When Zn₃Cd₃S₂Te₄ [P3m1, No. 156] (+1.12% shear strain between [1-100] and [0001]) is calculated with HSE06 (remark: without LO-TO splitting), the ω_max(Γ) is 313 1/cm.

When Zn₂CdSe₂Te [P3m1, No. 156] is calculated with GGA-PBEsol (remark: without LO-TO splitting), the ω_max(Γ) is 214 1/cm.

We ran r²SCAN on Ga₄SiO₈ [C2/m, No. 12] (+4.5% biaxial strain in the (001) plane) (remark: without LO-TO splitting) and found that its ω_max(Γ) is 869 1/cm.

When MoBr₆ [R3̄, No. 148] is calculated with r²SCAN+rVV10 (remark: without LO-TO splitting), the ω_max(Γ) is 233 1/cm.

We ran GGA-PBEsol on PtYP₂ [I4̄m2, No. 119] (remark: without LO-TO splitting) and found that its ω_max(Γ) is 439 1/cm.

We ran r²SCAN on BaHSCl [P6₃mc, No. 186] (remark: without LO-TO splitting) and found that its ω_max(Γ) is 2712 1/cm.

When orthorhombic bismuth metasilicate [Cmc2₁, No. 36] (-3% uniaxial strain along [100], other dimensions held) is calculated with r²SCAN (remark: without LO-TO splitting), the ω_max(Γ) is 1040 1/cm.

When ZnMnIn₂F₆ [Fm3̄m, No. 225] (+1% biaxial strain in the (110) plane) is calculated with r²SCAN (remark: without LO-TO splitting), the ω_max(Γ) is 466 1/cm.

We ran HSE06 on Al₃InAsSb₃ [Cm, No. 8] (at 3 GPa) (remark: without LO-TO splitting) and found that its ω_max(Γ) is 373 1/cm.

When Al4P3As [P-4m2] (+2% biaxial strain in the (001) plane, other dimensions held) is calculated with MACE-MPA-0 (machine-learned potential) (remark: without LO-TO splitting), the ω_max(Γ) is 430 1/cm.

We ran r²SCAN on Sr₂Ba₂As₂O [I4/mmm, No. 139] (remark: without LO-TO splitting) and found that its ω_max(Γ) is 318 1/cm.

We ran r²SCAN on CSi₇ [Amm2, No. 38] (remark: without LO-TO splitting) and found that its ω_max(Γ) is 630 1/cm.

We ran r²SCAN on HgCu3O2 [P2] (remark: without LO-TO splitting) and found that its ω_max(Γ) is 681 1/cm.

When AgAuPtY [I4̄m2, No. 119] (+0.5% uniaxial strain along [001]) is calculated with GGA-PBEsol (remark: without LO-TO splitting), the ω_max(Γ) is 194 1/cm.

We ran rVV10 on YHCl2 [P63/mmc] (on the lattice of LaHCl2) (remark: without LO-TO splitting) and found that its ω_max(Γ) is 880 1/cm.

We ran EAM (force field) on γ-CuTi (-1.5% biaxial strain in the (110) plane) (remark: without LO-TO splitting) and found that its ω_max(Γ) is 277 1/cm.

When GaZn₂AgBa [Imm2, No. 44] is calculated with HSE06 (remark: without LO-TO splitting), the ω_max(Γ) is 167 1/cm.

When BiLi₂Rb₄Sb [Amm2, No. 38] is calculated with r²SCAN (remark: without LO-TO splitting), the ω_max(Γ) is 427 1/cm.

When Au₄H₄SeS₃ [Cm, No. 8] (-1.6% biaxial strain in the (100) plane) is calculated with rVV10 (remark: without LO-TO splitting), the ω_max(Γ) is 2419 1/cm.

When GaCaSr [P4/nmm, No. 129] is calculated with PET-MAD-S 1.6 (machine-learned potential) (remark: without LO-TO splitting), the ω_max(Γ) is 209 1/cm.

When CuMnSe₂ [P4̄m2, No. 115] is calculated with rVV10 (remark: without LO-TO splitting), the ω_max(Γ) is 249 1/cm.

We ran rVV10 on TiPt2S2Se4 [P3m1] (on the lattice of HfPt2S2Se4) (remark: without LO-TO splitting) and found that its ω_max(Γ) is 294 1/cm.

When Mo₂Zr₂CN [P2/m, No. 10] is calculated with GGA-PBEsol (remark: without LO-TO splitting), the ω_max(Γ) is 672 1/cm.

We ran MACE-MPA-0+D3(BJ) (machine-learned potential) on InSiTe3 [P-31m] (-1.6% uniaxial strain along [1-100]) (remark: without LO-TO splitting) and found that its ω_max(Γ) is 493 1/cm.